DFT results

crystal & symmetry & functional & remark & electron effective mass m* [m_e] & experiment \\
\hline
trigonal Ga$_{2}$BAl$_{3}$As$_{6}$ & P31m & WC & - & 0.08 & - \\
rhombohedral Au$_{3}$AsS$_{3}$ & R3c & r2SCAN & doubtful & 0.32 & - \\
triclinic TiGeSi$_{2}$N$_{4}$O$_{2}$ & P1 & PBEsol & doubtful & 1.39 & - \\
CdI2-type SnSe$_{2}$ & - & PBE+D3(BJ) & - & 0.26 & electron mass 2.9 m_e (trigonal, density-of-states) \\